DFT results

MACE-MPA-0 (machine-learned potential) predicts that Ni7Fe (P-6m2, no. 187) has a lowest zone-centre optic mode frequency (negative when imaginary) of 134.0 cm^-1.
HSE06 predicts that ZrNiLa2O6 (R-3, no. 148) (remark: not the ground state) has a calculated density of 6.681 g/cm^3, an avg. NN distance rNN of 2.131 Å, an a of 5.743 Å, a lattice constant c of 13.67 Å and a ⟨dNN⟩ (Zr site, 6-fold coordination) of 2.072 Å.
r2SCAN predicts that Al4Cu2AgIr (P3m1, no. 156) has a mean atomic volume of 15 Å3/atom.
LDA predicts that SbSe2 (P63/mmc) has an electronic DOS in a window of about ±0.2 eV centered on the Fermi energy of 0.571 states/eV per atom.
r2SCAN gives Co2Ru2NbTi (Imm2, no. 44) a mean atomic volume of 14 Å3/atom.
As measured, WO3 (Pm-3m) has a formation enthalpy of -843 kJ/mol, or -2.18 eV/atom (ReO3 type). r2SCAN gives cubic tungstia a formation energy from the elements of -2.3 eV atom⁻¹.
AM05 gives Hf2V3Cu (R-3m) a calculated electronic band gap of 0.0 eV.
PET-MAD-S 1.6+D3(BJ) (machine-learned potential) gives CI5NS2 (P-1, no. 2) (remark: doubtful: it relaxed to a cell whose proportions differ from the given one's by over 8%) a mean atomic volume of 38 Å3/atom.
r2SCAN predicts that PtY2 (Pnma, no. 62) has an a of 7.153 Å, a b of 4.790 Å, a lattice constant c of 8.821 Å, a calculated density of 8.194 g/cm^3 and an avg. NN distance rNN of 2.838 Å.
r2SCAN+rVV10 predicts that NiPt2Ti2ZrGe3 (P1, no. 1) (P1 order with 50% unlike pairs) (remark: doubtful: it includes the strain energy of another functional's geometry) has an energy relative to the Cm ordering of -2.562 meV/atom.
r2SCAN gives Ga3In3PSb5 (Pmm2, no. 25) a maximum distance from Sb to its first-shell neighbors of 3.624 Å.
HISS predicts that Bi6GeTe3Se2 (C2/m, no. 12) has a calculated electronic band gap of 0.0 eV.
PBEsol+SOC predicts that Ni2Mn (Immm, no. 71) (remark: not the ground state) has a net magnetization of 0.7 μB/atom.
optPBE-vdW gives rhombohedral Sb2Te3 (R-3m) (+2.4% shear strain between [11-20] and [1-100]) a total energy per atom referenced to zero strain of 1.523 meV/atom and a σ_shear of 0.590 GPa.
r2SCAN gives In5GaN5As (Cm) (+2% biaxial strain in the (001) plane) an a of 13.74 Å, a b of 3.649 Å, a lattice constant c of 8.404 Å, a calculated density of 6.461 g/cm^3, an avg. NN distance rNN of 2.170 Å and a minimum first-shell distance around Ga of 2.020 Å.
OFR2 predicts that Sn2Pb2S3Te (Cm, no. 8) has a 50th-percentile optical transition energy of 2.173 eV.